Calculated properties

crystal, space group, system, expt., functional, remark, result
intermetallic Sc₂PdRh, P4/mmm, -, -, DFT-PBEsol, -, density of states within about 0.2 eV of the Fermi energy 0.558 states/eV per atom; average Fermi velocity 5.283 10⁵ m/s; G_H 44.88 GPa; Hill-averaged Young's modulus 121.3 GPa; elastic stiffness coefficient c11 187.9 GPa; elastic stiffness coefficient c12 104.3 GPa
TaV2Ga, P4/mmm, -, -, DFT-PBEsol, -, elastic stiffness coefficient c13 120.0 GPa; elastic stiffness coefficient c33 300.8 GPa; elastic stiffness coefficient c44 86.34 GPa; free-carrier plasma energy averaged over all directions 3.351 eV; basal-plane Drude plasma energy ħω_p 3.217 eV; c-axis Drude plasma frequency 3.605 eV
CdB (cadmium boride), R3̄m, -, -, hybrid DFT (HSE06), -, V/N 13.6 Å³ per atom
AsB₄InPSb₃, P1, -, -, DFT (r2SCAN), -, ρ 5.755 g/cm3; average nearest-neighbor distance 2.167 angstrom; lattice parameter a 5.274 angstrom; b lattice parameter 6.375 angstrom; unit cell dimension c 6.466 angstrom; mean Sb–neighbor distance (3 nearest neighbors) 2.318 angstrom
Zr2Pt2Se7Te, P3m1, "+1.5% uniaxial strain along [1-100], other dimensions held", -, r²SCAN+rVV10, -, theoretical band-gap energy 0.00 eV
spinel cadmium indate, -, under biaxial strain of +1% in the (110) plane, -, DFT-PBEsol, doubtful, static dielectric constant κ 11.6
MgSiO3, R32, -, -, DFT (r2SCAN), -, conduction-band effective mass 0.39 m_0
intermetallic TiRhNi₂, I4/mmm, -, -, PBEsol+SOC, -, net spin moment 0.19 μ_B/atom
intermetallic HfZrMoAu, F4̄3m, -, -, DFT (r2SCAN), -, theoretical band-gap energy 0.00 eV
TiS, P-6m2, +2.25% shear strain between [1-100] and [0001], -, DFT (LDA), -, density of states within about 0.2 eV of the Fermi energy 0.197 states/eV per atom; average Fermi velocity 2.232 10⁵ m/s; strain energy per atom 3.756 meV per atom; shear stress σ_s 3.828 GPa
Zr₃As (zirconium arsenide), Pm3̄n, -, -, HISS, -, B_0 113 GPa
RbTaF6, Fm-3m, -, -, evGW0@r²SCAN, -, theoretical direct band gap 11.97 eV
LiNaCl2, I-42d, -, -, DFT-PBEsol, -, hole effective mass (harmonic mean over directions) 1.774 m_0; G_H 4.16 GPa; Hill-averaged Young's modulus 11.64 GPa; elastic stiffness coefficient c11 28.18 GPa; elastic stiffness coefficient c12 19.95 GPa
Br₂F₂KRb, Cmcm, under biaxial strain of -1.5% in the (100) plane, -, DFT-PBEsol, -, static dielectric constant κ 8.5
alpha-cadmium sulfate, -, -, -, DFT (r2SCAN), -, B_0 70 GPa
BiBrCa₄Te₂, I4/mmm, P = 1 GPa, -, DFT-PBEsol, -, V/N 30.2 Å³ per atom
Sc4MgAg, P4/mmm, -, -, r²SCAN-L, doubtful: it includes the strain energy of another functional's geometry, formation energy per atom -0.06 eV/atom
In₂O₃S₃Si₂, P1, uniaxial [001] strain of -1%, -, hybrid DFT (HSE06), -, theoretical band-gap energy 2.64 eV
intermetallic MoNbAl₆, C2/m, -, -, AM05, -, density of states within about 0.2 eV of the Fermi energy 0.342 states/eV per atom; spin polarisation near the Fermi level 19.17 %; largest on-site spin moment 0.315 μ_B
B2 MnPd, -, under biaxial strain of +2.4% in the (001) plane, "unstrained MnPd (P4/mmm): ordered moment = 4.4 μB (for Mn, neutron diffraction)", rev-vdW-DF2, not the ground state, density of states within about 0.2 eV of the Fermi energy 0.491 states/eV per atom; spin polarisation near the Fermi level -45.95 %; largest on-site spin moment 3.917 μ_B
Al₅In₂P₃Sb₄, R3m, -, -, r²SCAN+D3(BJ), doubtful: the gap is so narrow that the bands may be inverted, conduction-band effective mass 0.16 m_0
Ga5Al3P8, P3m1, on the lattice of Ga5Al3As8, -, DFT-PBEsol, -, theoretical direct band gap 1.097 eV
MoGaSb, I4mm, -, -, PET-OMAD-S (machine-learned potential), -, G_H 107.1 GPa; Hill-averaged Young's modulus 258.7 GPa; elastic stiffness coefficient c11 254.5 GPa; elastic stiffness coefficient c12 98.66 GPa; elastic stiffness coefficient c13 80.59 GPa; elastic stiffness coefficient c33 301.5 GPa
RhNiP (rhodium nickel phosphide), F4̄3m, -, -, DFT (LDA), -, density of states within about 0.2 eV of the Fermi energy 0.506 states/eV per atom; average Fermi velocity 4.673 10⁵ m/s
La₃ScS₄ (lanthanum scandium sulfide), Cmmm, with the lattice vectors of La₃YS₄, -, DFT-PBEsol, -, electron-phonon mass enhancement parameter λ 0.532; mean free path l_e of conduction electrons at 300 K 5.023 nm
Ru2CuAl, Pmmm, on the lattice of Pt2CuAl, -, TM, -, density of states within about 0.2 eV of the Fermi energy 1.421 states/eV per atom; average Fermi velocity 2.941 10⁵ m/s
AlIn₆P₆Sb, R3m, -, -, MACE-MPA-0 (machine-learned potential), -, B_0 65 GPa
AsB₆P₃Sb₂, P1, -, -, DFT (r2SCAN), -, hole effective mass (harmonic mean over directions) 0.253 m_0; highest Γ-point phonon frequency of the simulation cell 773.7 cm-1; mixing energy relative to B₃As₂Sb and B₃P₂Sb in the Imm2 structure 3.001 meV per atom
SrCd3In6O12Te, R3m, -, -, DFT-PBEsol, -, B_0 68 GPa
Se₂TeZr₃, R32, -, -, r²SCAN+rVV10, -, theoretical band-gap energy 0.00 eV
Mg₃S₂Se, R3m, -, -, DFT (LDA), -, formation energy per atom -1.42 eV/atom
HfZrN (hafnium zirconium nitride), Cmmm, -, -, hybrid DFT (HSE06), -, V/N 15.7 Å³ per atom